First-principles data

## N on Si's site near the interface of SiO2 on Si(001), distance from interface 1 into the Si: 2.8 Å
HISS results
remark: one site in one model; includes a wider rearrangement of the stack; the same calculation in HSE06 missed its lab check
E(+1/0) − EV, with EV of Si: 0.18 eV
E(0/-1) − EV, with EV of Si: 0.89 eV

## nitrogen vacancy near the Si3N4/Si(001) interface, interface 1, depth 3.2 Å into a-Si3N4, 3 silicon neighbors
HISS results
remark: one site in one model; a metastable level in HSE06; the same calculation in HSE06 missed its lab check
E(+1/0) − EV, with EV of Si: 0.83 eV

## nitrogen vacancy near the Si4O5N2/Si(001) interface, interface 1, depth 2.1 Å into a-Si4O5N2, 3 silicon neighbors
HSE06 results
remark: one site in one model; the defect moves or rebonds away from this site; not converged with the cell's size; this method missed its lab check
E(+1/0) − EV, with EV of Si: 0.69 eV
thermodynamic transition level (+1/0), energy below the conduction band minimum of Si: 0.43 eV
defect level (+1/0) above EV of a-Si4O5N2: 3.12 eV
E_CBM(a-Si4O5N2) − ε(+1/0): 2.88 eV

## interstitial H near the interfaces of the HfO2/SiO2 stack on Si(110), 2.7 Å into the amorphous SiO2 from interface 3, the second interface of SiO2 with HfO2, bonded to 1 O at charge +1, bonded to 2 Hf at charge -1
HSE06 results
remark: one site in one model; its depth differs with its charge; this method missed its lab check
E(+1/-1) − EV, with EV of Si: 0.97 eV
thermodynamic transition level (+1/-1), energy below the conduction band minimum of Si: 0.16 eV
defect level (+1/-1) above EV of a-HfO2: 3.56 eV
E_CBM(a-HfO2) − ε(+1/-1): 2.00 eV
defect level (+1/-1) above EV of a-SiO2: 4.39 eV
E_CBM(a-SiO2) − ε(+1/-1): 3.09 eV

## near-interface trivalent silicon (two Si back bonds, one O back bond), Al2O3/SiO2 bilayer on Si(001), d = 0.5 Å into Si, interface 4: lower Si(001)/SiO2
r2SCAN results
remark: one site in one model; one charge is only metastable; the same calculation in HSE06 failed its lab check
E(0/-1) − EV, with EV of Si: 1.03 eV

## oxygen vacancy near the Si2N2O/Si(001) interface, interface 2, depth 2.3 Å into a-Si2N2O, 2 silicon neighbors
HSE06 results
remark: one site in one model; one charge is only metastable; includes a wider rearrangement of the stack; this method missed its lab check
E(+2/+1) − EV, with EV of Si: -0.01 eV
thermodynamic transition level (+2/+1), energy below the conduction band minimum of Si: 1.13 eV
defect level (+2/+1) above EV of a-Si2N2O: 1.70 eV
E_CBM(a-Si2N2O) − ε(+2/+1): 3.31 eV
E(+2/0) − EV, with EV of Si: -0.50 eV
thermodynamic transition level (+2/0), energy below the conduction band minimum of Si: 1.62 eV